When Ti2MnRh2CuAl2 (P-4m2) is calculated with r2SCAN, the cell volume per atom is 13.5 Å³/atom.
When SbOF3 (Cmcm) is calculated with r2SCAN+rVV10, the cell volume per atom is 12.7 Å³/atom.
We ran r2SCAN+rVV10 on YCuTe2 (P-421m) and found that its cell volume per atom is 28.1 Å³/atom.
We ran r2SCAN+U on RbTl2UCl6 (R3) and found that its cell volume per atom is 36.5 Å³/atom.